At the HSE level, the Ti-Ni compound Ti$_2$Ni in Fd$\bar{3}$m shows a density of states within about 0.4 eV of the Fermi energy of 0.513 states/eV per atom.
According to r²SCAN, a titanium substitutional on niobium (14-fold site) in Nb$_6$CP$_2$ in C2/m (1 out of 18) has a density of states within about 0.4 eV of the Fermi energy of 0.428 states/eV per atom.
According to MS1, the Mg-Zr-Co compound MgZrCo$_2$ in Fm$\bar{3}$m has a density of states within about 0.4 eV of the Fermi energy of 0.394 states/eV per atom.
According to optB86b-vdW, a tin substitutional on aluminum (10-fold site) in Zr-Al compound Zr$_2$Al$_3$ in Fdd2 (1 out of 18) has a density of states within about 0.4 eV of the Fermi energy of 0.546 states/eV per atom.
At the TM level, B2 AlPd shows a density of states within about 0.4 eV of the Fermi energy of 0.344 states/eV per atom.
At the HSE level, the V_P (q = 0) defect (next to 3 Mo and 3 Ta) in MoWTa2P4 in P-6m2 (cell size N_atoms = 32) shows a density of states within about 0.4 eV of the Fermi energy of 0.388 states/eV per atom.
At the v2-sregTM level, the Co-In compound CoIn$_8$ in P31m shows a density of states within about 0.4 eV of the Fermi energy of 0.503 states/eV per atom.
At the r²SCAN level, a bromine substitutional on sulfur in cesium ytterbium sulfide CsYbS$_2$ in P6$_3$/mmc (1 out of 16) (remark: doubtful) shows a density of states within about 0.4 eV of the Fermi energy of 2.917 states/eV per atom.
According to GGA-PBEsol, an arsenic substitutional on silicon in Heusler Co$_2$MnSi in Fm$\bar{3}$m (1 out of 8) has a density of states within about 0.4 eV of the Fermi energy of 0.394 states/eV per atom, an electron spin polarization in an energy window around E$_F$ of 51.90 %, a total spin magnetic moment of the cell of 41 μB and a largest on-site spin moment of 2.986 μB.
At the MGGAC level, a neutral nitrogen self-interstitial in V$_2$Nb$_2$CN$_3$ in P3m1 (32 atoms per supercell) shows a density of states within about 0.4 eV of the Fermi energy of 0.353 states/eV per atom.
At the GGA-PBEsol level, a scandium substitutional on lanthanum in lanthanum rhodium cobalt arsenide La$_2$RhCo$_3$As$_4$ in P$\bar{4}$m2 (25% Sc substitution) shows a density of states within about 0.4 eV of the Fermi energy of 0.598 states/eV per atom, an electron spin polarization in an energy window around E$_F$ of 5.84 %, a total spin magnetic moment of the cell of 1.299 μB and a largest on-site spin moment of 0.632 μB.
At the r²SCAN+rVV10 level, Ca2CoNiN2 in P42/mnm shows a density of states within about 0.4 eV of the Fermi energy of 0.351 states/eV per atom, an electron spin polarization in an energy window around E$_F$ of 45.93 % and a largest on-site spin moment of 1.263 μB.
At the OFR2 level, a neutral carbon vacancy defect (site 3 of 3) in Si$_6$C$_5$Ge in P$\bar{4}$m2 (48 atoms per supercell) (remark: doubtful: the cell's symmetry or starting geometry may have kept it from a lower structure) shows a density of states within about 0.4 eV of the Fermi energy of 0.163 states/eV per atom.
According to HLE17, a neutral arsenic vacancy defect in hafnium copper arsenide Hf$_6$CuAs$_2$ in P31m (27 atoms per supercell) has a density of states within about 0.4 eV of the Fermi energy of 0.947 states/eV per atom.
According to HSE12s, a bismuth substitutional on tin (site 3 of 3) in Sr-Mg-Pt-Sn compound Sr$_2$MgPt$_2$Sn$_3$ in Cm (1 out of 12) has a density of states within about 0.4 eV of the Fermi energy of 0.333 states/eV per atom.
According to LDA, Si substituting for Al in SrPt3Al2 in P6/mmm (25% Si) (remark: doubtful) has a density of states within about 0.4 eV of the Fermi energy of 0.297 states/eV per atom.
At the r²SCAN level, a cadmium substitutional on scandium in MnScAsO in P4/nmm (1 out of 8) shows a density of states within about 0.4 eV of the Fermi energy of 0.443 states/eV per atom, an electron spin polarization in an energy window around E$_F$ of -4.01 %, a total spin magnetic moment of the cell of 16.89 μB and a largest on-site spin moment of 2.448 μB.
According to N12, the barium palladium tin antimonide Ba$_2$Pd$_4$SnSb$_3$ in P$\bar{4}$m2 has a density of states within about 0.4 eV of the Fermi energy of 0.542 states/eV per atom.
At the LDA level, Be substituting for Ni in NiSi2 in Fm-3m (1 in 8) shows a density of states within about 0.4 eV of the Fermi energy of 0.284 states/eV per atom.
According to GGA-PBEsol, a neutral cobalt-on-nickel antisite in NiCoY$_2$B$_2$N$_2$ in P$\bar{4}$m2 (32 atoms per supercell) has a density of states within about 0.4 eV of the Fermi energy of 0.290 states/eV per atom.
At the LDA level, the Mn-Fe-Ni-Ga compound MnFe$_2$Ni$_4$Ga in Amm2 shows a density of states within about 0.4 eV of the Fermi energy of 1.101 states/eV per atom, an electron spin polarization in an energy window around E$_F$ of -24.00 % and a largest on-site spin moment of 2.752 μB.
According to r²SCAN, a neutral zirconium vacancy defect (8-fold site) in Zr-In-Bi compound Zr$_{10}$In$_3$Bi$_3$ in P$\bar{6}$2m (32 atoms per supercell) has a density of states within about 0.4 eV of the Fermi energy of 0.680 states/eV per atom.
At the HSE level, the scandium hafnium palladium germanide Sc$_2$HfPd$_3$Ge$_3$ in Amm2 shows a density of states within about 0.4 eV of the Fermi energy of 0.408 states/eV per atom.
According to r²SCAN+rVV10, a neutral selenium vacancy defect (next to 1 Nb and 2 Ta) in tantalum niobium tungsten selenide TaNb$_2$WSe$_8$ in Pmm2 (24 atoms per supercell) has a density of states within about 0.4 eV of the Fermi energy of 0.412 states/eV per atom.
According to r²SCAN, the Sr-Au compound Sr$_2$Au in I4/mcm has a density of states within about 0.4 eV of the Fermi energy of 0.746 states/eV per atom.
According to rVV10, a lanthanum substitutional on hafnium (site 1 of 2) in hafnium zirconium tantalum sulfide Hf$_2$ZrTaS$_8$ in P2/m (1 out of 4) has a density of states within about 0.4 eV of the Fermi energy of 0.398 states/eV per atom.
According to r²SCAN, a tantalum substitutional on molybdenum (next to 5 S and 1 Se) in V$_2$Mo$_2$S$_7$Se in P1 (1 out of 4) has a density of states within about 0.4 eV of the Fermi energy of 0.392 states/eV per atom, an electron spin polarization in an energy window around E$_F$ of -23.43 %, a total spin magnetic moment of the cell of 3.578 μB and a largest on-site spin moment of 0.923 μB.
According to GGA-PBEsol, a neutral Ti-on-Zr antisite (site 1 of 2) in Zr4Ti3N7 in P-1 (28-atom cell) has a density of states within about 0.4 eV of the Fermi energy of 0.391 states/eV per atom.
At the HISS level, Pt substituting for Rh in Y2RhSi2 in C2/m (1 in 6) shows a density of states within about 0.4 eV of the Fermi energy of 0.335 states/eV per atom.
At the GGA-PBEsol level, an iridium substitutional on cobalt in iron cobalt nickel boride FeCoNi$_2$B$_2$ in Cm (1 out of 6) shows a density of states within about 0.4 eV of the Fermi energy of 0.904 states/eV per atom, an electron spin polarization in an energy window around E$_F$ of -39.39 % and a largest on-site spin moment of 2.012 μB.
According to LDA, MgMnIn4Se8 in R3m (remark: not the ground state) has a density of states within about 0.4 eV of the Fermi energy of 0.141 states/eV per atom, an electron spin polarization in an energy window around E$_F$ of 70.80 % and a largest on-site spin moment of 4.585 μB.
According to N12, the hafnium silicide Hf$_2$Si in I4/mcm has a density of states within about 0.4 eV of the Fermi energy of 0.497 states/eV per atom.